Calculations on a C dangling bond (backed by three Si, a C adatom over a second-layer C) with B in place of the C near the interface of SiO2 on the polar faces of 4H-SiC (0.4 Å into the amorphous SiO2 from interface 1, the Si face, (0001), of 4H-SiC against SiO2) with HISS (remark: one site in one model; a metastable level in HSE06; the same calculation in HSE06 missed its lab check) yield a +2/+1 CTL referenced to the 4H-SiC VBM of 0.51 eV and a +1/0 CTL referenced to the 4H-SiC VBM of 0.35 eV.